First-principles data

Crystal & Space group & System & Functional & ¹³C Fermi contact term a [MHz] & Anisotropic ¹³C HFC A_aniso (A∥ = A_iso + 2A_aniso) [MHz] & Voronoi atomic spin population ρ [electrons] \\
\hline
4H-SiC & No. 186 & nickel at the silicon position, 4H polytype, charge 0, spin 1, on the hexagonal site of Si, about Cs symmetry, nucleus: C with 3 Si at 1.87 to 1.91 Å and 1 Ni at 1.95 Å, 1.95 Å from the atom with the most spin, mean of 2 alike & PBEsol on HSE06 geometries & 4.94 & -3.06 & 0.091 \\